the study of a defect (r2SCAN+rVV10, against HSE06's band edges) gives the H interstitial in 2H-InSe (P63/mmc) a defect formation enthalpy at mid-gap EF under the growth conditions most favourable to the defect of 1.70 eV. r2SCAN+U predicts that Ca2MnNbO6 (P-1) has a crystallographic density Dx of 4.60 g/cc.